{"compound": "Co5Ni2(111) surface", "space_group": "C2/m", "method": "r2SCAN", "WF [eV]": 4.49}